Simulation summary

formula  symmetry  system  method  remark  result
RbCeSe₂  No. 166  -  HSE06  -  computed band gap E_g 2.85 eV
Co₄ZnGa₃  No. 123  neutral zinc vacancy, 32-atom cell, from the pure elements  PET-OMat-S (machine-learned potential)  -  E_form 2.27 eV
Au₂In₃  No. 194  -  PET-OMAD-S (machine-learned potential)  -  average volume per atom 22.8 A^3/atom
Fe₁₅GaGe₄  No. 123  -  SevenNet-l3i5 (machine-learned potential)  -  arithmetic mean of the Voigt and Reuss shear moduli 44.84 GPa; VRH-averaged elastic modulus E 123.6 GPa; C11 206.1 GPa; C12 151.9 GPa; C13 150.4 GPa; C33 201.7 GPa
BaSr2Zn4  Immm  (100) surface, 4.4 Å film  r2SCAN+SOC  doubtful: it includes the strain energy of another functional's geometry  E_surf 0.57 J/m2
Ga2AlN3  C2221  neutral Ga-on-Al antisite, 48-atom cell, from the pure elements  PET-OMat-S (machine-learned potential)  -  E_form 1.87 eV
orthorhombic perovskite NaOsO₃  -  (100) slab, 8.0 Å film  PBEsol  -  E_surf 1.28 J/m2
SrAg₅  No. 216  sodium atom occupying a strontium lattice site, 1 in 4  HSE06  -  DOS near E_F (about ±0.4 eV) 0.270 states/eV per atom
ordered BaCd₀.₅Zn₀.₅OS  No. 156  -  HSE06  -  computed widest band gap in the vicinity of the Fermi level 3.197 eV; computed energy of the lowest unoccupied state relative to the highest occupied state 3.197 eV
Ca₂PtAl₃  No. 166  neutral calcium-on-aluminum antisite, 24-atom cell, from the pure elements  optB86b-vdW  doubtful: it includes the strain energy of another functional's geometry  E_form 1.67 eV
ordered In₀.₂₅Ga₀.₇₅As₀.₁₂₅Sb₀.₈₇₅  No. 1  tin atom occupying an indium lattice site (site 2 of 2), 1 in 6  optB86b-vdW  -  computed energy of the lowest unoccupied state relative to the highest occupied state 0.000 eV
TeO2  Fdd2  (100) surface, 9.7 Å film  TM  -  VBM depth below vacuum 6.34 eV
Zr₆AuSn  No. 200  -  vdW-DF-cx  -  DOS near E_F (about ±0.4 eV) 0.882 states/eV per atom
L12 Fe₃Ni  -  neutral iron-on-nickel antisite, 32-atom cell, Ni-rich  PET-OMat-S (machine-learned potential)  -  E_form 0.36 eV
V₄W₅  No. 12  (001) slab, 13.0 Å film  PBEsol  -  E_surf 3.92 J/m2
La₃Pd₄  No. 11  neutral lanthanum vacancy (7-fold site), 28-atom cell  PBEsol  -  DOS near E_F (about ±0.4 eV) 0.604 states/eV per atom
HfTaSe3Te  P3m1  Sb substituting for Te, 1 in 4  rev-vdW-DF2  -  DOS near E_F (about ±0.4 eV) 0.376 states/eV per atom
MgAuCu₂  No. 123  neutral interstitial nitrogen atom, 32-atom cell  r2SCAN-L  -  DOS near E_F (about ±0.4 eV) 0.317 states/eV per atom
ordered In₀.₂₅Ga₀.₇₅P₀.₇₅Sb₀.₂₅  No. 156  -  PET-OMat-S (machine-learned potential)  without LO-TO splitting  highest Γ-point phonon frequency 349 cm^-1
LiV3O8  P21/m  -  PBEsol+DMFT  -  largest screened d-shell local moment in the paramagnetic phase 0.043 μB; largest instantaneous d-electron local moment 1.468 μB
K₂LiAlP₂  No. 72  sodium atom occupying a lithium lattice site, 1 in 4  r²SCAN  -  computed widest band gap in the vicinity of the Fermi level 2.242 eV; computed energy of the lowest unoccupied state relative to the highest occupied state 2.242 eV
ordered Cd₀.₁₂₅Hg₀.₇₅Zn₀.₁₂₅Se  No. 111  neutral mercury-on-selenium antisite (next to 3 Hg and 1 Zn), 32-atom cell  r²SCAN  -  mean radial shift ⟨Δr⟩ of the defect's first neighbours (negative if inward) 0.035 Å; maximum displacement of a host atom from its unrelaxed position 1.296 Å
CsAlTe₂  No. 5  arsenic atom occupying a tellurium lattice site (4-fold site), 1 in 16  r²SCAN  -  net magnetic moment of the simulation cell (spin only) 1.002 μB; largest local magnetic moment (spin contribution) 0.342 μB
KPbF₂Br  No. 63  -  HISS  -  computed band gap E_g 5.58 eV